We ran PBEsol on polar orthorhombic (Pca21) Hf0.5Zr0.5O2 with Ga on 6.25% of the cation sites and compensating vacancies on 1.56% of the O sites ((111) film at +1% biaxial strain, one quasi-random Hf15Zr15Ga2O63 cell, uniform polarization reversal through the tetragonal structure) (remark: the same calculation in r2SCAN+rVV10 missed its lab check; the tetragonal structure is distorted; real films switch at far lower fields) and found that its intrinsic coercive field from the path's steepest slope (forward) is 7.2 MV/cm and its intrinsic coercive field from the path's steepest slope (backward) is 4.5 MV/cm.

We ran r²SCAN+rVV10 in VASP on pyrrole adsorbed on Si0.5Ge0.5(100)-(2×1), with one H on each dimer atom (coverage 0.82 × 10¹⁴ cm⁻², molecular state) (remark: not checked against measurements; one random arrangement of the alloy) and found that its adsorption energy (negative if bound) is -0.33 eV.

We ran r2SCAN on B33 PtZr (cell edges ordered a < c < b) (remark: the lattice has imaginary phonons at 295 K in one or more functionals) and found that its lattice constant a is 3.442 Å, its lattice constant b is 10.398 Å and its lattice constant c is 4.280 Å.

We ran G0W0 from r²SCAN + r²SCAN relaxation energies on Ti on La's site in hexagonal La2O3 (space group P-3m1) (remark: less sure for a partly filled d or f shell; r2SCAN misplaces the host's 4f levels; a charge may not be stable; an unsure finite-size correction; the host's gap may be too narrow; not converged with the cell's size; not checked against measurements) and found that its transition level above valence band (-2/-4) is 5.26 eV and its transition level above valence band (-4/-5) is 5.36 eV.

When an In atom (bonded to 5 O; 3.31 Å from the defect) at interstitial H (charge +1; as a hydroxyl; nearest metals In at 2.6 Å, In at 2.8 Å, In at 2.9 Å, In at 3.2 Å and In at 3.3 Å) in non-crystalline In2O3 is calculated with LAK on r²SCAN geometries (remark: such values missed their lab check, which had only other elements; a learned potential made the glass), the quadrupole coupling C_Q of ¹¹⁵In is 249 MHz.

When Si (space group Fd-3m, #227) (shear plane (111), shear direction [11-2], constant isotropic confining pressure 4 GPa, all other stresses relaxed, stress and strain zeroed after pressurization) is calculated with r2SCAN (remark: not checked against measurements), the ideal shear strength (first peak of the true stress) is 8.54 GPa and the engineering shear strain at the peak stress is 31.5 %.

We ran LDA on TiO2 in the anatase structure ((100) epilayer, biaxial strain +1%, SG Imma) (remark: not checked against measurements) and found that its strain energy relative to the stress-free cell is 6.6 meV per formula unit and its mean in-plane stress (positive if tensile) is 3.0 GPa.

We ran rev-vdW-DF2 on the reaction Sc(CH3CH(CH2)CH3)I2* → ScI2* + CH3CH(CH2)CH3* on Al/Sc-terminated Al3Sc(111) (remark: this method puts whole depositions too far uphill) and found that its reaction energy (each species adsorbed separately) is 0.25 eV.

When gaseous CaF2 (name: calcium difluoride) is calculated with ωB97M-V//ωB97X-D3(BJ) (remark: not checked against measurements), the vertical ionization energy is 11.96 eV, the adiabatic ionization energy is 10.89 eV, the vertical electron affinity is 0.43 eV, the adiabatic electron affinity is 0.61 eV and the anion vertical detachment energy is 0.77 eV.

When an O atom (bonded to 1 In, 1 Ga and 1 Zn; to 2 In, 1 Ga and 1 Zn without the defect; 2.56 Å from the defect) at an O vacancy (charge +2; the missing O was bonded to 2 In and 2 Zn; nearest metals Zn at 2.2 Å, Zn at 2.7 Å, In at 2.9 Å, Ga at 3.1 Å and Ga at 3.1 Å) in amorphous oxide with a metal composition of In:Ga:Zn = 3:1:1 is calculated with r2SCAN (remark: such values missed their lab check; a learned potential made the glass), the quadrupole coupling C_Q of ¹⁷O is 5.24 MHz and the field-gradient asymmetry η is 0.64.

We ran rev-vdW-DF2 on AlHCl* on Ru(0001) (remark: this method missed its lab check) and found that its formation energy (against Al(s) and HCl(g)) is -3.21 eV.

We ran rev-vdW-DF2 on the reaction CH3CHC* → CH2CHC* + H* on N-terminated ε-TaN(10-11) (remark: not checked against measurements) and found that its reaction energy (each species adsorbed separately) is -0.76 eV.

When the reaction Si-N + H2O → Si-OH + H-N of one molecule with one Si-N bond in hydrogenated amorphous silicon carbonitride (SiCN:H) with 39% H (modelled as Si36N22C28H54) (at one 1.77 Å bond picked as typical, with the attacked Si bonded to 1 N and 3 C, and the leaving N to 3 Si at angles of 113° and 119° to the bond, at the transition state) is calculated with r²SCAN+rVV10 (remark: the glass is a bond-switching model), the imaginary wavenumber with the rest of the glass held still is 656 cm-1, the distance from the attacked Si to the leaving N is 2.14 Å, the distance from the attacked Si to the molecule's O is 1.98 Å, the distance from the molecule's O to the transferred H is 1.23 Å and the distance from the leaving N to the transferred H is 1.22 Å.

We ran RPBE on rescaled r²SCAN geometries on a neutral Mo vacancy in Mo2C (space group Pbcn) (removed Mo referred to the pure element) (remark: not checked against measurements) and found that its formation energy is 2.43 eV.

We ran ωB97M-V//r²SCAN+rVV10 on the reaction YCl2* + F* → Y vacancy + YFCl2(g) at a top Y atom (originally bonded to 3 O and 3 F) on fluorinated bixbyite Y2O3(111) with 3.1 F/nm² (surface area of 1.94 nm² per cell) (remark: not checked against measurements; a state may be metastable) and found that its desorption energy of the etch product is 9.03 eV.

When the elementary step COH* → OH* + C* on NiAl(110) with mixed Al/Ni termination is calculated with harmonic transition-state theory on optB88-vdW//rev-vdW-DF2 (remark: the same calculation in rev-vdW-DF2 missed its lab check on barriers), the log10 of the forward rate constant in s⁻¹ (200 °C) is 10.0, the log10 of the forward rate constant in s⁻¹ (300 °C) is 10.4, the log10 of the forward rate constant in s⁻¹ (400 °C) is 10.7 and the log10 of the backward rate constant in s⁻¹ (300 °C, per site at unit coverages) is 1.2.

We ran ωB97M-V//ωB97X-D3(BJ) on the polar dissociation of an isolated CoCl2Br molecule to CoCl2⁺ and Br⁻ by electron impact (remark: not checked against measurements) and found that its thermochemical threshold energy at 0 K is 8.57 eV.

We ran a collision-limit estimate on ωB97M(2)//PBE0-D3(BJ) on the gas-phase reaction PCl2(NHMe) → PCl2 + NHMe (remark: not checked against measurements) and found that its log10 of an upper bound on the high-pressure rate constant in s⁻¹ (200 °C) is -17.6, its log10 of an upper bound on the high-pressure rate constant in s⁻¹ (300 °C) is -11.3 and its log10 of an upper bound on the high-pressure rate constant in s⁻¹ (400 °C) is -6.8.

We ran B2GP-PLYP-D3(BJ)//ωB97X-D3(BJ) on the gas-phase electron-impact dissociative ionization Te(OH) + e⁻ → Te⁺ + OH + 2e⁻ (remark: not checked against measurements) and found that its thermochemical threshold energy at 0 K is 11.47 eV.

We ran LAK on r²SCAN geometries on an O atom (bonded to 1 In and 2 Ga at 1.83 to 2.15 Å) in amorphous oxide with a metal composition of In:Ga:Zn = 2:3:1 (pristine, quenched model 1) (remark: such values missed their lab check; a learned potential made the glass) and found that its quadrupole coupling C_Q of ¹⁷O is 4.99 MHz.

When the reaction Mo(CO)6 → Mo(CO)5* + CO at a full inhibitor layer of butylamine (bound by BuNH2 → C4H11N*; 1.7 per nm²) on amorphous Si3N4 film surface with NH2 and NH site densities of 4.3 and 4.3 nm⁻², respectively (A = 1.16 nm² per cell) is calculated with HSE06-D3(BJ)//r²SCAN+rVV10 (remark: not checked against measurements; its edge-sharing tetrahedra may be unusually reactive; one patch of a glass that a learned potential made; the reference layer relaxed to a lower form; the slab has a lower form), the transition-state energy (relative to the separated reactants) is 0.45 eV, the activation barrier (from the adsorbed state) is 1.09 eV, the shift of the transition-state energy by the inhibitor (inhibited less uninhibited surface, each at its best site) is -0.04 eV, the reaction energy (from the separated reactants to the adsorbed products) is -0.40 eV and the reaction energy (from the separated reactants to the separated products) is -0.15 eV.

When the homogeneous gas reaction GeCl4 + CH3 → GeCl3 + CH3Cl (abstraction route) is calculated with PBE0-D3(BJ)//ωB97X-D3(BJ), the reaction enthalpy at 298 K is 24.6 kJ/mol.

When an O atom (in C2H5O; bonded to C, and to Zn of the surface; accepting 2 H bonds from O) of reacted EtOH (split into C2H5O (on Zn) and H (on O)) on hydroxylated wurtzite ZnO(0001) (5.6 bridging OH/nm²) (surface coverage 0.92 nm⁻²) is calculated with r²SCAN ΔSCF on r²SCAN+rVV10 geometries (remark: the slab has an unscreened polarization field; the slab's own field lowers the top's lines by roughly 0.2 eV against the substrate's; other products may be lower), the core-level O 1s binding energy (from the vacuum level of the adsorbate-free surface, calibrated to one measured line) is 533.98 eV, the core-level O 1s binding-energy shift (relative to the substrate's own line) is 0.70 eV and the initial-state part of the O 1s shift (relative to the substrate's own line) is -0.31 eV.

We ran ωB97M-V//ωB97X-D3(BJ) on the gas-phase dissociation MoO2Cl2(OH2)⁺ → MoOCl2(OH2)⁺ + O (remark: not checked against measurements) and found that its dissociation energy at 0 K is 2.98 eV.

We ran r2SCAN on an In atom (bonded to 5 O; 3.78 Å from the defect) at an O vacancy holding one H (charge +1; as H on metal; the missing O was bonded to 2 In and 1 Ga; nearest metals Ga at 1.8 Å, In at 2.3 Å, In at 2.4 Å, Ga at 3.3 Å and Zn at 3.4 Å) in reduced-density amorphous InGaZnO4 (ρ = 4.75 g cm⁻³) (remark: not checked against measurements; a learned potential made the glass; without the cell's charged background, about 0.2 eV higher per unit of positive charge; with the core hole its sign may differ) and found that its initial-state In 1s binding-energy shift (relative to its element's mean in the defect-free film) is 0.36 eV and its initial-state In 1s binding-energy shift (relative to the same atom without the defect) is 0.38 eV.

When 4H-SiC (P63mc) with B on 2.08% of the Si sites (1.0×10²¹ cm⁻³) (periodic array of neutral dopants, site beside 4 C (hexagonal), at the undoped r2SCAN lattice, site symmetry 3m, no spin-orbit coupling) is calculated with TASK on r²SCAN geometries (remark: the same calculation in HSE06 missed its lab check; another form is close in energy, and other methods may prefer it), the calculated change in the band gap (undoped host with as many holes in jellium) is 0.027 eV, the optical effective mass (undoped host with as many holes in jellium) is 1.02 m_e and the unscreened plasma energy (undoped host with as many holes in jellium) is 1.16 eV.

When W_Hf in ZrHfO4 (space group Cmmm, #65) is calculated with DD-RSH-CAM (remark: spin-orbit coupling matters here, and is left out; less sure for a partly filled d or f shell), the transition level above valence band (+2/+1) is 3.60 eV, the transition level below conduction band (+2/+1) is 2.85 eV, the transition level above valence band (+1/0) is 4.20 eV, the transition level below conduction band (+1/0) is 2.25 eV, the transition level above valence band (0/-1) is 4.72 eV and the transition level below conduction band (0/-1) is 1.73 eV.

When a vacancy of O next to a vacancy of Si in HfSiO4 (space group I41/amd) (charge -3, spin 1/2, about Cs symmetry, nucleus: O with 1 Si at 1.60 Å and 2 Hf at 2.11 to 2.25 Å, 5.74 Å from the atom with the most spin) is calculated with r²SCAN on HSE06 geometries, the quadrupole coupling eQVzz/h of ¹⁷O is -2.59 MHz and the net spin on the atom (in its Voronoi cell) is 0.008 electrons.

When an interstitial N2 molecule in amorphous In-Zn oxide (In:Zn = 1:1) (at a site beside a void where it rests at charge 0 as an N2 molecule, with N bonded to In at 2.41 Å, and N bonded to no metal, Fermi level at the conduction band minimum, against N2 gas) is calculated with r2SCAN (remark: a learned potential made the glass; not checked against measurements; without dispersion; one site in one model), the formation energy (charge 0) is 1.13 eV.

We ran r²SCAN+rVV10 on charge-compensated Sr-doped tetragonal ZrO2 (P42/nmc) with Sr on 3.12% of cation sites and vacancies on 1.56% of O sites (+1% biaxial strain relative to the polar phase's (001) plane, lowest-energy orientation for this phase, one Zr31SrO63 SQS cell) (remark: this method missed its lab check; the tetragonal cell is distorted, and is tetragonal only on average) and found that its energy relative to the polar Pca21 film is 26.3 meV per formula unit.

When the reaction RuO4 → RuO3* + O* at a full inhibitor layer of thiophene (bound by thiophene → C4H3S* + ½ H2; 3.9 per nm²), less one molecule per cell, on bare TiN(100) slab (A = 1.78 nm² per cell) is calculated with r²SCAN+rVV10 (remark: not checked against measurements; an unconfirmed saddle; its electronic state is in doubt; other bonds change too), the transition-state energy (relative to the separated reactants) is -6.11 eV and the shift of the transition-state energy by the inhibitor (inhibited less uninhibited surface, each at its best site) is 0.88 eV.

We ran HSE06 on r²SCAN geometries on a Ga atom (neighbours O at 1.82, 1.84, 1.88 and 1.88 Å; nearest metal Ga at 3.11 Å; 4.18 Å from the defect) at an O vacancy (charge +1; the missing O was bonded to 3 Ga; nearest metals Ga at 1.7 Å, Ga at 2.5 Å, Ga at 2.6 Å, Ga at 3.6 Å and Ga at 3.6 Å) in non-crystalline Ga2O3 (remark: a learned potential made the glass; this form is never the stable one in HSE06) and found that its net s spin on the atom (in its PAW sphere) is 0.004 electrons, its net p spin on the atom (in its PAW sphere) is 0.003 electrons and its net d spin on the atom (in its PAW sphere) is 0.001 electrons.